Simulation summary

When hexagonal YFeCo3C (#191) is calculated with PBE, the ΔEf is -0.19 eV/atom. When trigonal CoNiAsI (#156) is calculated with LDA, the N(E) within ~0.2 eV of EF is 0.863 states/eV per atom and the Fermi velocity averaged over the Fermi surface is 3.086 10⁵ m/s. When hexagonal Fe6GaSn (#187) is calculated with PBEsol (remark: doubtful: it includes the strain energy of another functional's geometry), the ΔEf is -0.03 eV/atom. When trigonal InGaN2 (#156) is calculated with r2SCAN, the volume is 13.5 Å^3/atom. When Li3OBr (Pm-3m) (on the lattice of Li3OCl) is calculated with PBEsol (remark: without LO-TO splitting), the highest-frequency Γ mode without LO–TO splitting is 556 cm-1. We ran LDA on trigonal Ge2SbGaTe5 (#156) and found that its N(E) within ~0.4 eV of EF is 0.388 states/eV per atom. We ran PBEsol on CaFeSi2O6 hedenbergite (-1% biaxial strain parallel to (100)) and found that its max. atomic spin moment ms is 3.390 μ_B, its strain-induced change in total energy is 1.344 meV per atom and its mean in-plane stress σ∥ (positive = tensile) is -1.941 GPa. When GaVC2 (P3m1) (+2% biaxial strain in the (0001) plane, other dimensions held) is calculated with PBEsol (remark: doubtful: the average over energy may be far from the value at the Fermi level itself, and can even change the other way), the N(E) within ~0.4 eV of EF is 0.366 states/eV per atom. We ran MACE-MPA-0+D3(BJ) (machine-learned potential) on Mg2TiGeO6 (R3) (+3.6% biaxial strain in the (0001) plane) and found that its strain-induced change in total energy is 31.83 meV per atom and its mean in-plane stress σ∥ (positive = tensile) is 13.48 GPa. We ran r2SCAN on tetragonal LaYAl2O6 (#121) (uniaxial strain ε = +1.6% along [100]) and found that its conduction-band effective mass is 0.64 m_e. We ran r2SCAN on orthorhombic Ga3AlP3Sb (#25) and found that its calculated band gap is 1.04 eV. We ran LDA+U on rhombohedral CuAlSn2O6 (#146) (remark: doubtful) and found that its N(E) within ~0.2 eV of EF is 0.068 states/eV per atom. We ran PBEsol on NaH6TeO6F (R3) (-2.4% uniaxial strain along [0001], other dimensions held) and found that its conduction-band effective mass is 0.72 m_e. We ran PET-OMat-S (machine-learned potential) on tetragonal RuTl3 (#136) and found that its C44 is 41.56 GPa, its Voigt-Reuss-Hill Poisson ratio ν_VRH is 0.290, its polycrystalline P-wave velocity is 3.049 km/s, its polycrystalline shear wave velocity is 1.659 km/s and its ΘD (elastic) is 188.3 K. We ran optB88-vdW on rhombohedral BiSbSe2Te (#160) and found that its lowest Γ-point phonon frequency excluding acoustic modes (imaginary reported as negative) is 43.21 cm-1. When monoclinic In2Ga2NAs3 (#6) (+1% biaxial strain parallel to (100)) is calculated with PBEsol, the lattice parameter a is 6.498 Å, the unit cell dimension b is 3.908 Å, the lattice constant c is 6.969 Å, the mass density is 5.705 g cm⁻³, the ⟨dNN⟩ is 2.303 Å and the shortest In nearest-neighbour distance is 2.181 Å. When orthorhombic Ba3ZrTi2O9 (#25) (uniaxial strain ε = -0.8% along [010]) is calculated with PBEsol, the lattice parameter a is 4.061 Å, the unit cell dimension b is 11.93 Å, the lattice constant c is 4.140 Å, the mass density is 6.150 g cm⁻³, the ⟨dNN⟩ is 2.110 Å and the shortest Ti nearest-neighbour distance is 1.827 Å. We ran PET-MAD-S 1.6+D3(BJ) (machine-learned potential) on tetragonal aluminum thiophosphate (#112) (+3% biaxial strain parallel to (001), zero out-of-plane strain) and found that its strain-induced change in total energy is 9.959 meV per atom and its mean in-plane stress σ∥ (positive = tensile) is 2.098 GPa. When monoclinic Pt2Ni2SiGe3 (#6) is calculated with PET-OMat-S (machine-learned potential), the ΔEf is -0.43 eV/atom. We ran PBE on high-temperature LaIr2Si2 (uniaxial strain ε = +1% along [001]) and found that its strain-induced change in total energy is 0.844 meV per atom and its uniaxial stress σ (positive in tension) is 1.673 GPa. We ran PBE0@PBE on monoclinic hafnium tetrachloride (#13) (-1.5% biaxial strain parallel to (001)) and found that its calculated band gap is 6.17 eV. When Zn4Se2STe (Pm) (+0.75% biaxial strain in the (010) plane) is calculated with PBEsol, the volume is 23.0 Å^3/atom. When monoclinic Sn3GeO4 (#8) is calculated with LDA, the volume is 16.0 Å^3/atom. When trigonal Al2NP (#156) (+2.4% biaxial strain parallel to (0001), zero out-of-plane strain) is calculated with RPBE, the strain-induced change in total energy is 12.82 meV per atom and the mean in-plane stress σ∥ (positive = tensile) is 5.307 GPa.